r²SCAN predicts that Ta dissolved in ZrC (space group Fm-3m) (element-rich limits at μ_i = μ_i(pure element) or where a vacancy formation energy reaches zero, other compounds neglected) (remark: not checked against measurements) has a Zr-rich equilibrium activation enthalpy of interstitial diffusion, with its most stable site as the zero of energy of 10.81 eV and a C-rich equilibrium activation enthalpy of interstitial diffusion, with its most stable site as the zero of energy of 11.95 eV. PBEsol on r2SCAN geometries gives Ga dissolved in Mo3Si (space group Pm-3n) (element-rich limits at μ_i = μ_i(pure element) or where a vacancy formation energy reaches zero, other compounds neglected) (remark: not checked against measurements) a Mo-rich equilibrium activation enthalpy of interstitial diffusion, with its most stable site as the zero of energy of 8.14 eV and a Si-rich equilibrium activation enthalpy of interstitial diffusion, with its most stable site as the zero of energy of 6.66 eV.